First-principles data

methylated amorphous SiO2 (a model of SiOCH), with 2.8 Si-CH3 and 1.4 OH per nm², reaction HexSH → C6H13S* + H* (by S-H scission, opening one of the surface's Si-O bonds; HexSH = hexanethiol), 1.45 nm² cell by r2SCAN+rVV10 (remark: this method missed its lab check on barriers; one patch of a glass that a learned potential made; the slab may have a lower form) => transition-state energy relative to the adsorbed state 1.84 eV, energy of the transition state with respect to the separated reactants 0.97 eV